Computed values

Crystal, Symmetry, System, Method, Remark, Result
bare (110)-oriented molybdenum surface, -, "Ta atom (bonded to 5 Cl, and to 2 Mo of the surface) of intact adsorbed TaCl5, coverage 0.89 × 10¹⁴ cm⁻²", r2SCAN on r2SCAN+rVV10 geometries, "at best metastable, as a reacted form is lower", ground-state partial charge on Ta from Bader analysis 1.72 e; q_Bader(Ta) with the core hole (hole charge included) 1.19 e; increase in the adsorbate's Bader electron population with the core hole (an overestimate of the charge transfer) 1.33
"hydroxylated α-Al2O3(0001), with 15.3 bridging OH per nm²", -, "Ta atom (in C8H24N4Ta; bonded to 4 N, and to O of the surface) of the adsorbed product of the step O-H* + Ta(NMe2)5 → O-Ta(NMe2)4* + HNMe2, coverage 0.73 per nm²", r2SCAN on r2SCAN+rVV10 geometries, the product may have lower forms, ground-state partial charge on Ta from Bader analysis 2.62 e; q_Bader(Ta) with the core hole (hole charge included) 2.36 e; increase in the adsorbate's Bader electron population with the core hole (an overestimate of the charge transfer) 0.29
TaN(001)/a-SiO2/TaN(001) stack with 4.0 extra O atoms per nm², -, Ta atom (bonded to 6 N at 2.15 to 2.23 Å and 1 Ta at 2.73 Å; 2.3 Å into the electrode from the electrode's outer plane) in a stack, r2SCAN meta-GGA, one small model of the interface, Bader partial charge q of tantalum (ground state) 1.84 e
bare Ru(0001), -, "Ta atom (in C8H24N4Ta; bonded to 4 N, and to 3 Ru of the surface) of the adsorbed product of the step Ta(NMe2)5 → Ta(NMe2)4* + NMe2*, coverage 0.99 per nm²", r2SCAN on r2SCAN+rVV10 geometries, the product may have lower forms, ground-state partial charge on Ta from Bader analysis 2.11 e; q_Bader(Ta) with the core hole (hole charge included) 1.64 e; increase in the adsorbate's Bader electron population with the core hole (an overestimate of the charge transfer) 1.18
hafnium nitride (HfN), Fm-3m, "Ta diffusion by exchange with a vacancy, substituting for Hf, as a complex with a vacant Hf site", r2SCAN meta-GGA, -, QTAIM charge of Ta in the ground-state configuration 1.74 e; magnetic moment of Ta in the lowest-energy state 0.0 μB; ΔV_rel (ground state) -4.8 Å³; closest Ta-N contact in the lowest-energy structure 2.23 angstrom
added Ta atom in a-Ru50Ta50, -, "inserted into the largest voids, then relaxed, average over sites", r2SCAN meta-GGA, a learned potential made the glass, Ta Bader charge in the transition state for the lowest-barrier migration hop 0.83 e; volume of the Bader basin of Ta at the easiest hop's saddle 15.0 Å³; Ta magmom at the transition state of the easiest hop 0.0 μB; first-neighbor distance of Ta at the saddle of the hop with the lowest activation energy 2.45 angstrom
"bare, distorted (100) surface of cubic TaN", -, "surface Ta atom (bonded to 5 N, and to Si of the adsorbate; 0.6 Å below the adsorbate-free surface's top heavy atom) beside reacted SiH2Cl2 (split into ClH2Si (on Ta) and Cl (on Ta)), coverage 0.65 × 10¹⁴ cm⁻²", r2SCAN on r2SCAN+rVV10 geometries, "the thin slab distorts; the surface is metastable, as it has a lower form; other products may be lower", ground-state partial charge on Ta from Bader analysis 1.73 e; q_Bader(Ta) with the core hole (hole charge included) 1.18 e
bare W(110), -, "Ta atom (in C8H24N4Ta; bonded to 4 N, and to 2 W of the surface) of reacted Ta(NMe2)5 (split into C8H24N4Ta (on W) and C2H6N (on W)), coverage 0.88 per nm²", r2SCAN on r2SCAN+rVV10 geometries, other products may be lower, ground-state partial charge on Ta from Bader analysis 1.77 e; q_Bader(Ta) with the core hole (hole charge included) 1.20 e; increase in the adsorbate's Bader electron population with the core hole (an overestimate of the charge transfer) 1.31
"lone tantalum atom on a free-standing one-layer 1T-TiS2 membrane with two S vacancies, one in each face and as near each other as possible", -, at the relaxed adatom position, r2SCAN+rVV10, -, q_Bader(Ta) 1.09 e; closest Ta–S distance 2.32 angstrom; closest Ta–Ti distance 2.60 angstrom
one Ta atom on free-standing monolayer 1H-MoS2 with O substituting both S atoms of one column, -, at the relaxed adatom position, r2SCAN+rVV10, -, q_Bader(Ta) 1.45 e; μ_Ta (Hirshfeld) 0.61 μB; total magnetization 1 μB; closest Ta–O distance 1.84 angstrom; closest Ta–S distance 2.40 angstrom; closest Ta–Mo distance 2.52 angstrom
Si(100)-(2×1) with one OH and one H coadsorbed on each dimer in a non-alternating arrangement along the row, -, "Ta atom (bonded to 5 Cl, and to O of the surface) of intact adsorbed TaCl5, coverage 0.85 × 10¹⁴ cm⁻²", r2SCAN on r2SCAN+rVV10 geometries, -, ground-state partial charge on Ta from Bader analysis 2.58 e
TaN(001)/a-Al2O3/TaN(001) stack with 4.8 extra O atoms per nm², -, Ta atom (bonded to 1 O at 1.81 Å and 4 N at 2.10 to 2.25 Å; 0.5 Å outside the electrode's outer plane) in a stack, r2SCAN meta-GGA, "one small model of the interface; the stack has a lower, rebuilt form", Bader partial charge q of tantalum (ground state) 2.49 e
"lone tantalum atom on a free-standing one-layer 1T-SnS2 membrane with two S vacancies, one in each face and as near each other as possible", -, at the relaxed adatom position, r2SCAN+rVV10, -, q_Bader(Ta) 1.45 e; μ_Ta (Hirshfeld) 0.39 μB; total magnetization 1 μB; closest Ta–S distance 2.36 angstrom; closest Ta–Sn distance 2.91 angstrom
β-Si3N4(0001) with 6.0 NH2 and 6.0 NH per nm², -, "Ta atom (in Cl4H5HfN3Ta; bonded to 2 N and 4 Cl) of the adsorbed product of the step Hf-N-H* + TaCl5 → Hf-N-TaCl4* + HCl (earlier: HfCl4 binds at N-H and loses Cl as HCl, then NH3 replaces the grafted group's Cl with NH2, releasing HCl (three times)), coverage 0.67 per nm²", r2SCAN on r2SCAN+rVV10 geometries, the product may have lower forms, ground-state partial charge on Ta from Bader analysis 2.59 e; q_Bader(Ta) with the core hole (hole charge included) 2.31 e; increase in the adsorbate's Bader electron population with the core hole (an overestimate of the charge transfer) 0.19
bare (110)-oriented tantalum surface, -, "surface Ta atom (bonded to H and 10 Ta, and to S of the adsorbate; 0.1 Å above the adsorbate-free surface's top heavy atom) beside reacted EtSH (split into C2H5S (on Ta) and H (on Ta)), coverage 0.81 × 10¹⁴ cm⁻²", r2SCAN on r2SCAN+rVV10 geometries, other products may be lower, ground-state partial charge on Ta from Bader analysis 0.34 e; q_Bader(Ta) with the core hole (hole charge included) -0.37 e